Simulation summary

At the HSE06 on r2SCAN geometries level, an O atom (bonded to 2 Ga and 2 Zn; 3.72 Å from the defect) at interstitial H (charge +1; as a hydroxyl; nearest metals Ga at 2.4 Å, Zn at 2.4 Å, Ga at 3.0 Å, Zn at 3.1 Å and Zn at 3.5 Å) in a-Ga-Zn-O (cation ratio Ga:Zn = 1:1) (remark: such values missed their lab check; a learned potential made the glass; the sign means little, as η is near 1) shows a ¹⁷O QCC (C_Q) of -3.41 MHz. According to LAK on r2SCAN geometries, an O atom (bonded to 1 In, 1 Ga and 1 Zn; 3.54 Å from the defect) at interstitial H (charge +1; as a hydroxyl; nearest metals Ga at 2.5 Å, Zn at 2.6 Å, Zn at 2.8 Å, In at 2.9 Å and In at 2.9 Å) in amorphous In-Ga-Zn oxide (In:Ga:Zn = 2:3:1) (remark: such values missed their lab check; a learned potential made the glass) has a ¹⁷O QCC (C_Q) of 4.85 MHz. According to r2SCAN meta-GGA, an O atom (bonded to 2 Ga and 1 Zn; 3.46 Å from the defect) at an O vacancy holding one H (charge +1; as H on metal; the missing O was bonded to 1 In, 2 Ga and 1 Zn; nearest metals Ga at 1.9 Å, In at 2.4 Å, Zn at 2.5 Å, Ga at 2.6 Å and Ga at 3.5 Å) in amorphous In-Ga-Zn oxide (In:Ga:Zn = 3:2:1) (remark: such values missed their lab check; a learned potential made the glass) has a ¹⁷O QCC (C_Q) of 4.27 MHz and a quadrupole asymmetry parameter η of 0.34. At the r2SCAN meta-GGA level, an O atom (bonded to 2 Ga and 1 Zn; 2.79 Å from the defect) at an O vacancy holding one H (charge +1; as H on metal; the missing O was bonded to 2 Ga and 1 Zn; nearest metals Ga at 1.7 Å, Zn at 1.8 Å, Ga at 3.0 Å, Zn at 3.3 Å and Ga at 3.5 Å) in a-Ga-Zn-O (cation ratio Ga:Zn = 2:1) (remark: such values missed their lab check; a learned potential made the glass) shows a ¹⁷O QCC (C_Q) of 5.34 MHz and a quadrupole asymmetry parameter η of 0.20. At the r2SCAN with semicore states level, an O atom (bonded to 1 In and 2 Ga at 1.88 to 2.14 Å) in a-In-Ga-O (cation ratio In:Ga = 2:1) (non-defective cell, melt-quench realization 4) (remark: such values missed their lab check; a learned potential made the glass) shows a ¹⁷O QCC (C_Q) of 3.72 MHz. At the r2SCAN meta-GGA level, an O atom (bonded to 1 Ga and 3 Zn; 3.34 Å from the defect) at an O vacancy (charge +2; the missing O was bonded to 2 Ga and 2 Zn; nearest metals Zn at 2.1 Å, Ga at 2.5 Å, Zn at 2.5 Å, Ga at 3.3 Å and Ga at 3.3 Å) in amorphous In-Ga-Zn oxide (In:Ga:Zn = 1:3:6) (remark: such values missed their lab check; a learned potential made the glass; includes a lasting rearrangement of the glass) shows a ¹⁷O QCC (C_Q) of -2.11 MHz and a quadrupole asymmetry parameter η of 0.75. At the r2SCAN with semicore states level, an O atom (bonded to 1 In and 2 Ga at 1.83 to 2.21 Å) in a-In-Ga-O (cation ratio In:Ga = 1:5) (non-defective cell, melt-quench realization 4) (remark: such values missed their lab check; a learned potential made the glass) shows a ¹⁷O QCC (C_Q) of -4.36 MHz. According to r2SCAN with semicore states, an O atom (bonded to 2 In and 2 Zn at 2.00 to 2.20 Å) in amorphous In-Zn oxide (In:Zn = 1:1) (defect-free, quenched sample 6) (remark: such values missed their lab check; a learned potential made the glass) has a ¹⁷O QCC (C_Q) of 3.41 MHz. According to HSE06 on r2SCAN geometries, an O atom (bonded to 1 In and 2 Zn; 2.79 Å from the defect) at an O vacancy (charge 0; the missing O was bonded to 2 In and 2 Zn; nearest metals In at 1.5 Å, In at 2.0 Å, Zn at 2.5 Å, Zn at 2.9 Å and Zn at 3.0 Å) in a-In-Zn-O (cation ratio In:Zn = 1:3) (remark: such values missed their lab check; a learned potential made the glass; includes a lasting rearrangement of the glass) has a ¹⁷O QCC (C_Q) of 3.65 MHz. According to r2SCAN meta-GGA, an O atom (bonded to 3 Ga; 3.62 Å from the defect) at interstitial H (charge +1; as a hydroxyl; nearest metals Ga at 2.4 Å, Ga at 2.4 Å, Ga at 2.5 Å, Ga at 2.5 Å and Ga at 2.6 Å) in amorphous Ga₂O₃ (remark: such values missed their lab check; a learned potential made the glass) has a ¹⁷O QCC (C_Q) of 5.53 MHz and a quadrupole asymmetry parameter η of 0.56. According to r2SCAN meta-GGA, an O atom (neighbours Zn at 1.90 Å (which has 4 O), Zn at 1.92 Å (4 O), Zn at 2.00 Å (3 O), Zn at 2.00 Å (4 O); 2.61 Å from the defect) at an O vacancy (charge 0; the missing O was bonded to 4 Zn; nearest metals Zn at 1.6 Å, Zn at 1.7 Å, Zn at 1.8 Å, Zn at 2.5 Å and In at 3.0 Å) in a-In-Zn-O (cation ratio In:Zn = 1:5) (remark: such values missed their lab check; a learned potential made the glass; it may ionize in a larger cell) has a ¹⁷O QCC (C_Q) of -1.37 MHz and a quadrupole asymmetry parameter η of 0.80. At the r2SCAN meta-GGA level, an O atom (bonded to 2 Ga and 1 Zn; 3.52 Å from the defect) at an O vacancy holding one H (charge -1; as H on metal; the missing O was bonded to 2 Ga and 2 Zn; nearest metals Zn at 1.6 Å, Ga at 1.8 Å, Ga at 2.1 Å, Zn at 2.2 Å and Ga at 3.2 Å) in a-Ga-Zn-O (cation ratio Ga:Zn = 5:1) (remark: such values missed their lab check; a learned potential made the glass; metals trap two of the electrons) shows a ¹⁷O QCC (C_Q) of -2.45 MHz and a quadrupole asymmetry parameter η of 0.82. At the LAK on r2SCAN geometries level, an O atom (bonded to 2 In, 1 Ga and 1 Zn; 2.79 Å from the defect) at an O vacancy holding one H (charge +1; as H on metal; the missing O was bonded to 2 In, 1 Ga and 1 Zn; nearest metals In at 2.0 Å, Zn at 2.1 Å, In at 2.4 Å, Ga at 3.0 Å and Ga at 3.3 Å) in In-Ga-Zn oxide (amorphous, 1:3:2 metal atomic ratio) (remark: such values missed their lab check; a learned potential made the glass) shows a ¹⁷O QCC (C_Q) of 3.16 MHz. According to r2SCAN meta-GGA, an O atom (bonded to 4 In; 3.02 Å from the defect) at an O vacancy (charge +2; the missing O was bonded to 4 In; nearest metals In at 2.1 Å, In at 2.2 Å, In at 2.4 Å, In at 2.6 Å and In at 3.5 Å) in a-In-Ga-O (cation ratio In:Ga = 3:1) (remark: such values missed their lab check; a learned potential made the glass; the structure isn't a minimum in HSE06) has a ¹⁷O QCC (C_Q) of -1.89 MHz and a quadrupole asymmetry parameter η of 0.59. At the LAK on r2SCAN geometries level, an O atom (bonded to 1 In, 1 Ga and 1 Zn; 2.74 Å from the defect) at an O vacancy (charge 0; the missing O was bonded to 2 In and 2 Zn; nearest metals Zn at 1.8 Å, In at 1.9 Å, Zn at 2.1 Å, In at 2.4 Å and Ga at 3.4 Å) in amorphous In-Ga-Zn oxide (In:Ga:Zn = 4:2:3) (remark: such values missed their lab check; a learned potential made the glass) shows a ¹⁷O QCC (C_Q) of 4.00 MHz. According to HSE06 on r2SCAN geometries, an O atom (bonded to 3 In; 3.99 Å from the defect) at an O vacancy (charge +2; the missing O was bonded to 3 In; nearest metals In at 2.0 Å, In at 2.3 Å, Zn at 3.3 Å, In at 3.3 Å and In at 3.6 Å) in a-In-Zn-O (cation ratio In:Zn = 2:1) (remark: such values missed their lab check; a learned potential made the glass; the structure isn't a minimum in HSE06; includes a lasting rearrangement of the glass) has a ¹⁷O QCC (C_Q) of 5.26 MHz. At the LAK on r2SCAN geometries level, an O atom (bonded to 4 Zn; 2.71 Å from the defect) at an O vacancy (charge 0; the missing O was bonded to 1 Ga and 3 Zn; nearest metals Ga at 1.6 Å, Zn at 1.7 Å, Zn at 2.6 Å, Zn at 2.8 Å and Ga at 3.2 Å) in a-Ga-Zn-O (cation ratio Ga:Zn = 1:5) (remark: such values missed their lab check; a learned potential made the glass; the sign means little, as η is near 1) shows a ¹⁷O QCC (C_Q) of 2.85 MHz. According to r2SCAN meta-GGA, an O atom (neighbours Ga at 1.79 Å (which has 4 O), Ga at 1.84 Å (4 O), Ga at 1.93 Å (5 O); 2.23 Å from the defect) at an O vacancy (charge +2; the missing O was bonded to 3 Ga; nearest metals Ga at 2.4 Å, Ga at 2.7 Å, Ga at 2.9 Å, Ga at 3.3 Å and Ga at 3.5 Å) in In-Ga-Zn oxide (amorphous, 1:4:1 metal atomic ratio) (remark: such values missed their lab check; a learned potential made the glass) has a ¹⁷O QCC (C_Q) of 5.55 MHz and a quadrupole asymmetry parameter η of 0.37. According to HSE06 on r2SCAN geometries, an O atom (bonded to 1 In and 2 Ga; 2.41 Å from the defect) at an O vacancy with two H 3.5 and 4.1 Å away (charge 0; as two H on metals; the missing O was bonded to 1 In and 2 Ga; the metals nearest to the vacant site are Ga at 2.0 Å, In at 2.0 Å, Ga at 2.3 Å, In at 3.0 Å and In at 3.5 Å) in a-In-Ga-O (cation ratio In:Ga = 1:2) (remark: such values missed their lab check; a learned potential made the glass) has a ¹⁷O QCC (C_Q) of 6.36 MHz. According to r2SCAN meta-GGA, an O atom (bonded to 1 In, 1 Ga and 2 Zn; 3.99 Å from the defect) at interstitial H (charge +1; as a hydroxyl; nearest metals In at 2.4 Å, Zn at 2.4 Å, Zn at 2.5 Å, Zn at 2.6 Å and Zn at 2.7 Å) in In-Ga-Zn oxide (amorphous, 2:1:3 metal atomic ratio) (remark: such values missed their lab check; a learned potential made the glass) has a ¹⁷O QCC (C_Q) of 2.36 MHz and a quadrupole asymmetry parameter η of 0.70. At the r2SCAN meta-GGA level, an O atom (bonded to 1 In, 1 Ga and 1 Zn; 3.85 Å from the defect) at an O vacancy (charge 0; the missing O was bonded to 2 In, 1 Ga and 1 Zn; nearest metals Zn at 1.7 Å, Ga at 2.0 Å, In at 2.4 Å, In at 2.6 Å and Ga at 3.2 Å) in In-Ga-Zn oxide (amorphous, 4:1:1 metal atomic ratio) (remark: such values missed their lab check; a learned potential made the glass) shows a ¹⁷O QCC (C_Q) of 5.06 MHz and a quadrupole asymmetry parameter η of 0.40. According to HSE06 on r2SCAN geometries, an O atom (bonded to 1 Ga and 2 Zn; to 1 Ga and 3 Zn without the defect; 3.60 Å from the defect) at interstitial H (charge -1; as a hydroxyl; nearest metals Zn at 2.2 Å, Zn at 2.4 Å, Zn at 2.5 Å, Zn at 2.6 Å and Zn at 2.7 Å) in amorphous Ga-Zn oxide (Ga:Zn = 1:2) (remark: such values missed their lab check; a learned potential made the glass; metals trap two of the electrons, and in HSE06 such forms are almost never as stable as charge +1; includes a lasting rearrangement of the glass) has a ¹⁷O QCC (C_Q) of 4.74 MHz. According to HSE06 on r2SCAN geometries, an O atom (bonded to 1 In and 2 Ga; 3.08 Å from the defect) at an O vacancy holding one H (charge -1; as H on metal; the missing O was bonded to 1 In, 1 Ga and 1 Zn; nearest metals Ga at 1.6 Å, Zn at 1.7 Å, In at 2.5 Å, Zn at 3.2 Å and Ga at 3.2 Å) in In-Ga-Zn oxide (amorphous, 1:2:1 metal atomic ratio) (remark: such values missed their lab check; a learned potential made the glass; metals trap two of the electrons, and in HSE06 such forms are almost never as stable as charge +1) has a ¹⁷O QCC (C_Q) of 6.16 MHz. According to LAK on r2SCAN geometries, an O atom (bonded to 4 In at 2.15 to 2.48 Å) in a-In-Zn-O (cation ratio In:Zn = 5:1) (non-defective cell, melt-quench realization 5) (remark: such values missed their lab check; a learned potential made the glass; the sign means little, as η is near 1) has a ¹⁷O QCC (C_Q) of 1.52 MHz. At the HSE06 on r2SCAN geometries level, an O atom (bonded to 2 In and 2 Ga; 2.65 Å from the defect) at an O vacancy with one H 4.3 Å away (charge -1; as H on metal; the missing O was bonded to 1 In and 2 Ga; the metals nearest to the vacant site are Ga at 1.6 Å, Ga at 1.7 Å, In at 1.8 Å, Ga at 2.7 Å and Ga at 4.2 Å) in a-In-Ga-O (cation ratio In:Ga = 1:1) (remark: such values missed their lab check; a learned potential made the glass; metals trap two of the electrons, and in HSE06 such forms are almost never as stable as charge +1) shows a ¹⁷O QCC (C_Q) of 2.48 MHz. At the LAK on r2SCAN geometries level, an O atom (bonded to 1 In, 2 Ga and 1 Zn at 1.84 to 2.32 Å) in amorphous In-Ga-Zn oxide (In:Ga:Zn = 1:1:2) (defect-free, quenched sample 8) (remark: such values missed their lab check; a learned potential made the glass) shows a ¹⁷O QCC (C_Q) of 2.45 MHz. At the r2SCAN meta-GGA level, an O atom (bonded to 1 Ga and 3 Zn; 4.00 Å from the defect) at an O vacancy (charge 0; the missing O was bonded to 2 In and 2 Zn; nearest metals In at 1.9 Å, In at 1.9 Å, Zn at 2.2 Å, Zn at 2.3 Å and Ga at 3.4 Å) in non-crystalline InGaZnO₄ formed by cooling at 3 kelvin per picosecond (remark: such values missed their lab check; a learned potential made the glass) shows a ¹⁷O QCC (C_Q) of 3.06 MHz and a quadrupole asymmetry parameter η of 0.59. According to r2SCAN meta-GGA, an O atom (bonded to 3 In and 1 Zn; 3.29 Å from the defect) at interstitial H (charge +1; as a hydroxyl; nearest metals Zn at 2.5 Å, Zn at 2.6 Å, Zn at 2.6 Å, Zn at 2.7 Å and Zn at 2.9 Å) in a-In-Zn-O (cation ratio In:Zn = 1:2) (remark: such values missed their lab check; a learned potential made the glass) has a ¹⁷O QCC (C_Q) of 2.04 MHz and a quadrupole asymmetry parameter η of 0.65. According to r2SCAN meta-GGA, an O atom (bonded to 3 In and 1 Ga; 3.21 Å from the defect) at an O vacancy holding one H (charge -1; as H on metal; the missing O was bonded to 1 In and 2 Zn; nearest metals Zn at 1.8 Å, In at 1.9 Å, Zn at 1.9 Å, In at 3.1 Å and Ga at 3.5 Å) in In-Ga-Zn oxide (amorphous, 3:1:2 metal atomic ratio) (remark: such values missed their lab check; a learned potential made the glass; it may ionize in a larger cell; metals trap two of the electrons, and in HSE06 such forms are almost never as stable as charge +1) has a ¹⁷O QCC (C_Q) of -2.87 MHz and a quadrupole asymmetry parameter η of 0.78. According to HSE06 on r2SCAN geometries, an O atom (bonded to 2 In and 2 Zn; 3.10 Å from the defect) at an O vacancy (charge 0; the missing O was bonded to 1 Ga and 2 Zn; nearest metals Ga at 1.5 Å, Zn at 1.7 Å, Zn at 2.2 Å, Zn at 3.1 Å and Zn at 3.2 Å) in In-Ga-Zn oxide (amorphous, 1:1:4 metal atomic ratio) (remark: such values missed their lab check; a learned potential made the glass) has a ¹⁷O QCC (C_Q) of 1.83 MHz.